First-principles data

4H-SiC (space group P63mc), Ca on Si's site, 4H polytype, quasi-cubic (k) Si site, charge -2, no free-carrier scattering, 1e20 defects/cm³ | r²SCAN + T-matrix and Boltzmann transport (remark: this method missed its lab check on dopants that give free carriers; the defect's scattering is probably a little low) | mean inverse phonon lifetime at 2 THz from defect-induced force-constant changes alone: 0.50 ns⁻¹ | mean inverse phonon lifetime at 3 THz from defect-induced force-constant changes alone: 3.1 ns⁻¹ | mean inverse phonon lifetime at 4 THz from defect-induced force-constant changes alone: 18 ns⁻¹ | mean inverse phonon lifetime at 6 THz from defect-induced force-constant changes alone: 340 ns⁻¹ | mean inverse phonon lifetime at 8 THz from defect-induced force-constant changes alone: 120 ns⁻¹ | mean inverse phonon lifetime at 12 THz from defect-induced force-constant changes alone: 71 ns⁻¹